Simulation summary

## K2NaI3 (Immm)
r2SCAN+rVV10 results
volume: 40 A^3/atom

## CaLaIn2 (I4/mmm)
r²SCAN results
volume: 30 A^3/atom

## CuAg2In4 (C2/m)
r²SCAN results
volume: 21 A^3/atom

## Sc3Rh (Pnma)
r²SCAN results
volume: 21 A^3/atom

## Y2Pt4AgGe3 (P-4m2)
r²SCAN results
volume: 19 A^3/atom

## Sc2NiAl8 (P4/mmm)
r²SCAN results
volume: 16 A^3/atom

## Sr2Pd5Si3 (Ibam)
r²SCAN results
volume: 19 A^3/atom

## Cs4CaSn3Br12 (Im-3m)
r2SCAN+rVV10 results
volume: 38 A^3/atom